DFT results

We ran RPBE//rev-vdW-DF2 on the reaction NH3* → NH2* + H* on Ru(0001) precovered with 1.3 chd per nm² (1.59 nm² cell, chd: 1,3-cyclohexadiene) (remark: not checked against measurements; the search may have missed a lower arrangement of the layer) and found that its reaction energy (each species adsorbed separately) is -0.04 eV. When the elementary step BF3* + * → BF2* + F* on Mo(110) is calculated with rev-vdW-DF2 (remark: not checked against measurements), the reaction energy (each species adsorbed separately) is 0.10 eV. We ran rev-vdW-DF2//r2SCAN+rVV10 on the reaction O-H* + Ge2H6 → O-GeH2(GeH3)* + H2 on methylated amorphous SiO2 (a model of SiOCH), with 2.8 Si-CH3 and 1.4 OH per nm² (1.45 nm² cell) (remark: not checked against measurements; one patch of a glass that a learned potential made; the slab may have a lower form) and found that its reaction energy (from the separated reactants to the adsorbed products) is -0.45 eV, its reaction energy (from the separated reactants to the separated products) is -0.38 eV and its desorption energy of the gaseous product is 0.06 eV.